In31Bi29O [P1] was studied in r2SCAN+rVV10, where its volume equals 30 Å³ per atom.

Within hybrid DFT (HSE06), Na2Dy8Ge6O24(O2) [P-3] (remark: 4f levels left out) is found to have a calculated least direct gap of 5.15 eV and a calculated band gap with spin-orbit coupling of 5.11 eV.

Within DFT (r2SCAN), the (010) BaAg2SiO4 surface [I222] (remark: with the H2O split) is found to have an adsorption energy of H2O of -0.94 eV.

Within r2SCAN+rVV10, CeZnAsN [P4/nmm] is found to have a bulk modulus of 82 GPa.